Simulation summary

bond scission in SiH₃N(CH₃)₂* to give N(CH₃)₂* and SiH₃* on Si-terminated NbSi₂(101̄2) with a pre-existing I adlayer of 5.2 atoms per nm², 1.53 nm² of surface per periodic cell by optB88-vdW//rev-vdW-DF2 (remark: the same calculation in rev-vdW-DF2 missed its lab check on clean surfaces' barriers; the layer rearranges into a higher form than its reference, and a lower one may exist; it binds differently on the clean surface; further bonds break past the saddle) => coverage-induced shift of the transition-state energy from its clean-surface value, both relative to the gas phase 2.02 eV
Pca2_1 Hf₀.₅Zr₀.₅O₂ (100) slab in vacuum (6 cation layers), c-axis polarization, alternating hafnium and zirconium planes, NH₃ uptake of 2 per 26 Å² per side by r2SCAN+rVV10 (remark: not checked against measurements) => effective coordination number in cation layer 6, counted from the positively polarized surface 5.4
formerly bare ZrN(100) after exchanging 9.5 N per nm² for F at 3 F per N, simulation cell with a 0.84 nm² cross-section parallel to the surface by r2SCAN+rVV10 (remark: a rebuilt layer, which a real surface needn't reach; from a provisional projection; its electronic state is in doubt) => mean ICOHP of the intact Zr–N back bonds before modification, for surface Zr bonded to 1 F of the added atoms -3.19 eV, final-state average ICOHP of the unbroken back bonds to N of surface Zr atoms having 1 added F neighbours -3.55 eV
NH₃-assisted hydrolysis of the Si–H bond of the silicon cluster model Si(SiH₃)F₂-H in aqueous solution, 3 additional explicit water molecules, 1 M etchant, associative mechanism by ωB97M-V/SMD//B3LYP-D4 (remark: this method missed its lab check) => Δ‡G at 25 °C (greatest increase from the reactants or any preceding local minimum) 62.4 kJ mol⁻¹, log10(k_Eyring/s⁻¹) per bond at 25 °C with 1 mol/L etchant 1.9, Eyring log(k2/M⁻¹ s⁻¹) per bond at 25 °C and infinite dilution 5.7
4H-silicon carbide, (Si_C–O_C) defect complex, 4H polytype, charge +1, spin 1/2, on the hexagonal site of C and the quasi-cubic site of C, about Cs symmetry, nucleus: O with 3 Si at 1.78 to 1.81 Å, part of the defect, 2.7 Å from the atom with the most spin by r2SCAN on HSE06 geometries (remark: this charge is never the stable one) => ¹⁷O CQ 6.45 MHz, ∫(ρ↑ − ρ↓) dV over the atom's Voronoi cell 0.102 electrons
adsorbate-free Ru(0001), gain peak (mostly the antisymmetric C-H stretch of CH3 bonded to C; the lower in wavenumber of 2 such) in the infrared difference spectrum (after less before, reacting groups only, field normal to the surface, 20 cm-1 line width) of the step SiH3(NiPr2) → SiH3* + NiPr2*, cell covering 1.0 square nanometres by r2SCAN+rVV10 (remark: not checked against measurements; the product may have lower forms) => infrared intensity per cell of a single line as high as the gain peak 6.5 km/mol
reaction NiCl₂* + B* → NiCl* + BCl* on the Ni(111) surface by harmonic transition-state theory on rev-vdW-DF2 (remark: this method missed its lab check on barriers; the saddle is only one stage's, and another may be higher; a lower path, on which other bonds change too, may exist; DFT didn't follow the whole path) => log10 of the site-normalized forward rate constant in s⁻¹ at unit coverages, 200 °C 7.3, log10 of the site-normalized forward rate constant in s⁻¹ at unit coverages, 300 °C 8.2, log10 of the site-normalized forward rate constant in s⁻¹ at unit coverages, 400 °C 8.8, log10(k_rev/s⁻¹) at 300 °C, per site at unit coverages 5.0
Ge(111) with one H bonded to every outermost Ge atom, etch step (*Ge)SiH3 + H(g) → *Ge• + SiH4(g) (H• breaking the last Si-Ge back bond, from the Si side), simulation cell with a 1.25 nm² cross-section parallel to the surface by RPBE//r2SCAN+rVV10 (remark: r2SCAN+rVV10 missed its lab check on barriers; no saddle was found; semilocal DFT tends to lower or remove radicals' barriers) => Ea,overall (largest rise from any state to a later one, incl. desorption) 0.00 eV
outward diffusion of O at the Si/Ti-terminated C54-TiSi₂(131) surface, a < b < c convention, 1.4 O nm⁻², emergence from the most stable subsurface site at depth ≤ 2.15 Å to the most stable surface site by r2SCAN+rVV10 + harmonic transition-state theory on rescaled rev-vdW-DF2 geometries and vibrations (remark: not checked against measurements; run without spin, though it may be magnetic) => rate constant at 200 °C expressed as log₁₀(k/s⁻¹) 11.5, rate constant at 300 °C expressed as log₁₀(k/s⁻¹) 11.8, rate constant at 400 °C expressed as log₁₀(k/s⁻¹) 11.9
vacant arsenic site near the boundary between the Al₂O₃ overlayer and gallium-terminated GaAs(001), IF 1, upper cation-terminated (001) GaAs face against Al₂O₃, depth 1.7 Å in GaAs, NN: 4 Ga by hybrid DFT (HSE06) (remark: one site in one model; a metastable level; the defect moves or rebonds away from this site; this method missed its lab check) => (-2/-3) charge transition level above the VBM of GaAs 0.60 eV, trap depth below the GaAs conduction band edge, -2/-3 transition 0.65 eV, thermodynamic charge-state transition energy (-2/-3) measured from the valence band top of amorphous Al₂O₃ 3.36 eV, energy from the -2/-3 transition level up to the amorphous Al₂O₃ CBM 2.08 eV
wurtzite aluminum nitride, Ir_Al, charge -2, spin 1, about C3v symmetry, nucleus: N with 3 Al at 1.82 to 1.83 Å and 1 Ir at 2.25 Å, 2.25 Å from the atom with the most spin, mean of 3 alike by hybrid DFT (HSE06) => p-projected spin magnetization within the atom's PAW sphere 0.047 electrons
subsurface interstitial F under the Co/Si-terminated CoSi(100) surface, 1.3 F atoms/nm², most stable site up to 2.15 Å deep by r2SCAN+rVV10 on rescaled rev-vdW-DF2 geometries (remark: the same calculation in rev-vdW-DF2 missed its lab check on pure metals; the slab may have a lower magnetic state; the clean slab may be magnetic) => E_abs of F (gas ref. HF − 0.5 H₂, exothermic negative) 4.05 eV
amorphous In-Ga-O with In:Ga = 1:2, Ga atom (bonded to 4 O; 3.83 Å from the defect) at an O vacancy (charge +2; the missing O was bonded to 3 Ga; nearest metals Ga at 2.0 Å, Ga at 2.1 Å, Ga at 2.2 Å, In at 3.2 Å and Ga at 3.7 Å) by DFT (r2SCAN) (remark: such values missed their lab check; a learned potential made the glass; includes a lasting rearrangement of the glass) => ⁷¹Ga NMR quadrupolar coupling parameter C_Q -15.5 MHz, EFG asymmetry parameter η 0.65
Ti substituting for Al at the coincidence interface of Al3Sc(111) with N-terminated wurtzite AlN(000-1), one solute atom per 1.16 nm², matched at 4:13 surface cells, rotated by 13.9°, AlN strained by 3.2% and 3.2% by DFT (r2SCAN) (remark: not checked against measurements; an idealized interface, with no sites tried inside the AlN) => segregation energy at the most stable site, relative to a substitutional site in bulk Al₃Sc (negative = favorable segregation) -1.07 eV
(101)-oriented alpha-cristobalite SiO₂ with 4.9 Q3 Si-OH surface sites per nm², band of the C-H stretch of CH bonded to two C and O (2 modes per cell) at the reacting site after the step O-SiMe3* + [AlMe2(OiPr)]2 → O-Al2Me3(OiPr)2* + SiMe4 (earlier: SiMe3(NMe2) binds at O-H and loses NMe2 as HNMe2), cell covering 1.6 square nanometres by DFT (PBEsol) (remark: not checked against measurements; the product may have lower forms; rough, from few k-points) => infrared intensity per cell, sum of the two in-plane polarizations 1.3 km/mol
N added to a regular As-As bond near the interface of Al₂O₃ on the As-terminated (001) face of In₀.₅Ga₀.₅As, interface 1 (Al₂O₃ on the upper As-terminated In₀.₅Ga₀.₅As(001) face), 1.2 Å into the In₀.₅Ga₀.₅As by hybrid DFT (HSE06) (remark: one site in one model) => total spin magnetisation in charge state +1 0.00 μ_B, d(N–Al), shortest bond of the N atom, q = +1 1.826 angstrom, intrinsic atomic orbital (IAO) partial charge of N in charge state +1 -0.96 e